Simulation summary

DD-RSH-CAM gives Ti on C's site in Si2(CN2)N2 (Aea2) a (2-/3-) defect level above the top of the valence band of 6.02 eV, a (2-/3-) defect level below the bottom of the conduction band of 1.44 eV, a (3-/4-) defect level above the top of the valence band of 6.77 eV and a (3-/4-) defect level below the bottom of the conduction band of 0.69 eV. DFT-HSE06 predicts that the (101̄1) surface of rhombohedral KPrS₂ (#166) (top layer a half-occupied layer of K, then S, from the bulk band edges) (remark: 4f levels left out) has an ionization energy of 5.23 eV.